DFT results

formation of the SnI⁺/Br⁻ ion pair in electron collisions with free SnBrI molecules | CCSD(T)//ωB97X-D3(BJ) (remark: not checked against measurements) | thermodynamic threshold (T = 0 K): 6.95 eV
Si(111) whose top-layer Si atoms each carry one H, etch step (*Si)3SiH + CF2(g) → (*Si)2SiH-CF2-*Si (CF2 inserting into the Si-Si back bond), cell area 1.15 nm² | HSE06-D3(BJ)//r²SCAN+rVV10 (remark: not checked against measurements) | initial-state adsorption energy E_ads (negative values indicate binding): -0.12 eV | reaction energy relative to the separated reactants: -1.12 eV
amorphous phase of Zn2SiO4, reaction Si-O + HF → Si-F + H-O of one molecule with one Si-O bond, at one 1.6 Å bond picked for a low transition state, with the attacked Si bonded to 4 O, and the leaving O to 1 Si and 1 Zn at an angle of 109° to the bond, at the transition state | r²SCAN+rVV10 (remark: a learned potential made the glass; other bonds change too; a higher saddle may lie on the way) | Bader charge on the attacked Si atom: 3.22 e | partial charge (Bader) on the leaving O: -1.46 e | Bader charge on the F atom of the molecule: -0.80 e | q_Bader(transferred H): 0.67 e
Cu2O in Pn-3m, tantalum dopant on a copper site (Ta_Cu), chemical potentials referenced to the elemental phases | rev-vdW-DF2 with HSE06 band edges (remark: not checked against measurements) | formation energy with the Fermi level at midgap: 0.54 eV | lowest-formation-energy charge state at midgap: 0.00 e
amorphous mixed oxide of indium, gallium and zinc in the atomic proportions 4:2:3, In atom (bonded to 6 O at 2.11 to 2.34 Å), defect-free quenched configuration #4 | r²SCAN with semicore states (remark: such values missed their lab check, which had only other elements; a learned potential made the glass) | QCC C_Q for In-115: 109 MHz
a 6-atom Cu cluster on Cu(111), unreacted with the surface | PBEsol (remark: the same calculation in r2SCAN+rVV10 missed its lab check) | energy of the heaped or upright form less the flat-lying form: 0.40 eV
4H-SiC in P63mc, germanium–vacancy defect pair (Ge_Si–V_C), 4H polytype, charge +1, spin 1/2, on the hexagonal site of Si and the quasi-cubic site of C, about Cs symmetry, nucleus: Ge with 3 C at 1.95 to 2.01 Å, part of the defect, 3.12 Å from the atom with the most spin | PBEsol on HSE06 geometries | nuclear quadrupole coupling constant CQ of ⁷³Ge: -39.9 MHz | Voronoi spin population of the atom: 0.136 electrons
α-cristobalite SiO2(101) surface with a coverage of 4.9 F/nm², etch step (*O)3SiF + COF2(g) → (*O)2SiF2 + *OCOF (COF2 breaking the Si-O back bond), in-plane cell area of 1.63 nm² | r²SCAN+rVV10 | Δμ⊥ per cell (initial surface → adsorbed products, outward positive): -0.16 e Å
monoclinic HfO2, nickel dopant on a hafnium site (Ni_Hf), total spin moment of 1 μB in the +1 charge state and 2 μB in the 0 charge state | DD-r²SCAN (remark: the same atoms are lower as another defect; the spin is unsure) | offset ΔQ of the potential energy curve minima for charge states +1 and 0: 2.20 amu^½ Å | max. atomic displacement, +1/0: 0.25 Å
substrate-free alpha-Al2O3 film (R-3c corundum) with (0001) orientation and 8 layers of cations, indexing cell 4.8 Å × 4.8 Å × 13.0 Å, HF uptake of 1 per 20 Å² per side | one-shot HSE06 on r²SCAN+rVV10 orbitals and geometries (remark: not checked against measurements) | surface energy per unit area (mean of both faces, relative to the crystal and free HF at 0 K): 0.09 J/m2 | energy above the bulk α polymorph (corundum, R-3c) plus free HF at 0 K: 13.7 meV per cation | ΔE per adsorbed HF with respect to the clean film (negative when adsorption is favored): -2.018 eV
reaction Ru(acac)3* + H* → Ru(acac)2* + Hacac* on Ru(10-15), Hacac: acetylacetone (enol), acac: acetylacetonate | rev-vdW-DF2 (remark: this method missed its lab check; a lower path, on which other bonds change too, may exist; the barrier may be far too high, as the path may not begin at the reactant's lowest pose; only an estimate, as no saddle converged) | reaction barrier referenced to the separately adsorbed reactants: 1.84 eV
gaseous NiMe2, name: dimethylnickel | B2GP-PLYP-D3(BJ)//ωB97X-D3(BJ) (remark: not checked against measurements; a ground state's spin is unsure; spin-contaminated) | IE_ad: 7.70 eV | EA_ad: 1.79 eV
IrO2 in P42/mnm, fluorine hopping between interstitial positions, parallel to [001], where diffusion is fastest, HF and H2 partial pressures of 1 bar each, dilute-solution approximation, ignoring compound formation | r²SCAN+rVV10 + harmonic transition-state theory on rescaled r²SCAN geometries and vibrations (remark: not checked against measurements) | base-10 logarithm of the permeability in atoms per meter per second at 100 °C: -47.1 | base-10 logarithm of the permeability in atoms per meter per second at 400 °C: -18.1 | base-10 logarithm of the permeability in atoms per meter per second at 800 °C: -4.5
β-Si3N4, titanium–vacancy defect pair (Ti_Si–V_N), charge -1, on the N site with 3 Si at 1.73 Å, atom: N with 2 Si at 1.69 to 1.70 Å and 1 Ti at 1.96 Å, 2.0 Å from the defect | PBEsol ΔSCF on r²SCAN geometries (remark: such values missed their lab check) | ΔEB(N 1s) relative to the same site in the perfect lattice: -1.41 eV | N 1s core-level shift with respect to the site-averaged pristine bulk value: -1.31 eV
bare titanium (0001) facet, etch step ClF3(g) → Cl (on 3 Ti) + 3 F (each on 3 Ti) (ClF3 breaking its Cl-F bond), cell area 1.19 nm² | rev-vdW-DF2//r²SCAN+rVV10 (remark: not checked against measurements; its electronic state is in doubt; r2SCAN+rVV10's magnetism here may be an artefact) | reaction energy relative to the separated reactants: -17.53 eV
freestanding MoSe2 monolayer with adsorbed H2O, molecular adsorption, coverage 0.66 nm⁻² | ωB97M-V//r²SCAN+rVV10 (remark: not checked against measurements) | adsorption energy (negative if bound): -0.14 eV
one excess Ir atom in methyl-terminated silicate glass (SiCOH) having 2 methyl groups per 3 Si atoms, cell average, taking the minimum-energy configuration from each cell | PBEsol on r²SCAN geometries (remark: not checked against measurements; the glass is a bond-switching model) | (0/+1) CTL above the VBM: 2.57 eV | (−1/0) CTL above the VBM: 3.32 eV
amorphous mixed oxide of indium, gallium and zinc in the atomic proportions 2:1:3, O atom (bonded to 2 In, 1 Ga and 1 Zn; 2.73 Å from the defect) at interstitial H (charge +1; as a hydroxyl; nearest metals Zn at 2.3 Å, Zn at 2.4 Å, Ga at 2.5 Å, In at 2.9 Å and In at 2.9 Å) | r2SCAN (remark: not checked against measurements; a learned potential made the glass; without the cell's charged background, about 0.2 eV higher per unit of positive charge; with the core hole its sign may differ) | O 1s XPS binding energy shift (initial-state approximation) referenced to the mean of all O sites in the defect-free film: -0.07 eV | defect-induced initial-state shift in the O 1s binding energy of the same atom: -0.12 eV
the aqueous cleavage of the Si-O bond of Si(OH)2-O in the ring Si(OH)2O(SiH2O) (a cluster model of strained SiO2) by OH⁻, 3 further explicit waters, etchant at 1 mol/L, associative path | r²SCAN-D4/SMD//B3LYP-D4 (remark: this method missed its lab check) | Gibbs free energy change from the separated reactants to the product complex at 25 °C: -124.7 kJ/mol
H_i near the pseudomorphic Si0.75Ge0.25/Si(001) interface, d = 1.3 Å from interface 1 into Si0.75Ge0.25, q = +1: 2 Si neighbours, q = -1: 1 Si neighbours | HSE06 (remark: one site in one model) | net magnetic moment (spin only) in charge state 0: 1 Bohr magnetons | shortest bond length of the H atom, to Si, charge state 0: 1.579 Å | IAO charge of the H atom, charge state 0: -0.10 e | Hirshfeld spin on the main spin-bearing atom, Ge, q = 0: 0.18 Bohr magnetons
C49 TiSi2 in Cmcm, r2SCAN cell and atomic positions, with b > c > a | PBEsol + Boltzmann transport with a constant relaxation time (remark: the same calculation in r2SCAN missed its lab check on Hall coefficients for a constant mean free path; a component's sign depends on the scattering that is assumed; so anisotropic that a polycrystal's value can lie far from the mean) | normal Hall coefficient at 295 K (low field along a, negative for n-type conduction): -13.1 ×10⁻¹⁰ m³/C | normal Hall coefficient at 295 K (low field along b, negative for n-type conduction): -1.31 ×10⁻¹⁰ m³/C | weak-field ordinary Hall constant at 295 K for a c-axis field (positive if hole-like): -4.19 ×10⁻¹⁰ m³/C | ordinary RH at 295 K (low-field limit, directional average, negative if electron-like): -6.19 ×10⁻¹⁰ m³/C
pseudomorphic Au on a WS2 monolayer, 2 ML | r²SCAN+rVV10 | work function: 5.10 eV | minimum first-layer–substrate S distance: 2.45 Å | first-layer Bader charge per atom: 0.06 e | magnitude of the Hirshfeld spin population N↑ − N↓ per atom in the top layer: 0.00 Bohr magnetons | εd − EF (top layer): -3.43 eV
LaPtSi2 in Cmcm, r2SCAN structure, axes c < a < b | r²SCAN + SOC | Fermi velocity averaged over the Fermi surface: 6.76 ×10⁵ m/s
Mo(110) slab with a p(2×1) array of O adatoms in threefold-coordinated hollows (½ monolayer), surface Mo atom (bonded to 2 O and 10 Mo, and to Cl of the adsorbate; 1.1 Å below the adsorbate-free surface's top heavy atom) beside reacted HCl (split into Cl (on Mo) and H (on Mo)), surface coverage 0.89 nm⁻² | PBEsol ΔSCF on r²SCAN+rVV10 geometries (remark: other products may be lower) | BE(Mo 3d5/2) relative to the Fermi edge with single-line experimental calibration: 228.30 eV | Mo 3d5/2 core-level shift with respect to the substrate line: 0.40 eV
amorphous InGaZnO4 with 6.9 OH per nm², reaction O-Ti(OiPr)3* + H2O → O-Ti(OH)(OiPr)2* + iPrOH (co-reactant's ligand exchange; following O-H* + Ti(OiPr)4 → O-Ti(OiPr)3* + iPrOH; the grafted Ti is bonded to one O and one OH of the surface), 1.16 nm² cell | r²SCAN+rVV10 (remark: this method missed its lab check on barriers; one patch of a glass that a learned potential made) | Ea from the adsorbed state: 0.95 eV | transition-state energy relative to the separated reactants: -0.04 eV | reverse activation barrier measured from the adsorbed final state: 0.42 eV | Ea,overall incl. desorption (largest energy increase from any state to a later one): 1.13 eV
V_O near the interface of orthorhombic Hf0.5Zr0.5O2 with its (100) face on amorphous SiO2, 0.3 Å into the orthorhombic Hf0.5Zr0.5O2 from interface 1, at a site bonded to 1 Hf + 1 Si + 1 Zr | TASK (remark: one site in one model; shallow levels aren't counted) | favored charge state at EF = EV of orthorhombic Hf0.5Zr0.5O2: 2 e | stable charge q for EF at the CBM of orthorhombic Hf0.5Zr0.5O2: -2 e
amorphous In-Ga-Zn oxide (In:Ga:Zn = 1:1:2), Ga atom (neighbours O at 1.80, 1.80, 1.85 and 1.91 Å; nearest metal Zn at 2.98 Å; 2.42 Å from the defect) at interstitial H (charge +1; as a hydroxyl; nearest metals Ga at 2.4 Å, Zn at 2.5 Å, Ga at 3.2 Å, In at 3.3 Å and In at 3.6 Å) | r2SCAN (remark: not checked against measurements; a learned potential made the glass; without the cell's charged background, about 0.2 eV higher per unit of positive charge; with the core hole its sign may differ) | Ga 1s XPS binding energy shift (initial-state approximation) referenced to the mean of all Ga sites in the defect-free film: 0.07 eV | defect-induced initial-state shift in the Ga 1s binding energy of the same atom: 0.43 eV
amorphous In-Ga-O with In:Ga = 1:2, O atom (neighbours Ga at 1.90 Å (which has 4 O), Ga at 2.06 Å (5 O), Ga at 2.09 Å (5 O), In at 2.32 Å (6 O); 2.08 Å from the defect) at an O vacancy holding one H (charge +1; as H on metal; the missing O was bonded to 1 In and 3 Ga; nearest metals Ga at 2.1 Å, Ga at 2.1 Å, In at 2.2 Å, Ga at 2.4 Å and Ga at 3.2 Å) | LAK on r²SCAN geometries (remark: such values missed their lab check; a learned potential made the glass) | electric quadrupole coupling constant C_Q of the O-17 nucleus: 3.17 MHz | η (EFG): 0.29
the aqueous equilibrium [Mg(H2O)6]²⁺ + NH3 ⇌ [Mg(NH3)(H2O)5]²⁺ + H2O | ωB97M-V/SMD//B3LYP-D4 with 12 explicit outer waters (remark: this method missed its lab check; the method's mean absolute error on like measurements is 1.8 log units) | decadic logarithm of the complexation constant at 25 °C: 2.1 | standard reaction Gibbs energy at 25 °C: -12.0 kJ/mol
HfZrO4 in Pc, Al on Zr's site next to interstitial H, an ordered alloy, in its lowest form at each charge | r2SCAN (remark: not checked against measurements) | defect relaxation volume for q = 0: -1.2 Å3 | strain derivative of the formation energy in charge state 0 under tensile biaxial strain in the (001) plane: 38 meV/% | formation energy change per unit tensile strain under [100] uniaxial stress, defect charge 0: -53 meV/%
gaseous Co(SiCl3)(CO)3, name: tricarbonyl(trichlorosilyl)cobalt | ωB97M-V//ωB97X-D3(BJ) | weight of Co-centered 3d orbitals in the vertical-ionization hole orbital: 76 % | weight of C-centered 2p orbitals in the vertical-ionization hole orbital: 8 % | weight of O-centered 2p orbitals in the vertical-ionization hole orbital: 7 % | RMS radius of the vertically ionized orbital: 1.3 Å
amorphous In-Ga-O with In:Ga = 1:1, O atom (bonded to 2 In and 1 Ga; 3.98 Å from the defect) at interstitial H (charge -1; as H on metal; nearest metals Ga at 1.6 Å, Ga at 2.5 Å, Ga at 2.5 Å, In at 2.9 Å and Ga at 3.2 Å) | r2SCAN (remark: such values missed their lab check; a learned potential made the glass; usually not the lowest form at this charge) | electric quadrupole coupling constant C_Q of the O-17 nucleus: 5.94 MHz | η (EFG): 0.32